With optB88-vdW//rev-vdW-DF2, we obtain for CH<sub>3</sub> adsorbed on Ru(10-15) precovered with 1.2 chd per nm² (1.69 nm² cell, chd: 1,3-cyclohexadiene) (remark: the same calculation in rev-vdW-DF2 missed its lab check on clean surfaces; the clean surface's cell may differ in width) a coverage-induced change in adsorption energy from the clean surface (positive if weaker) of 0.16 eV.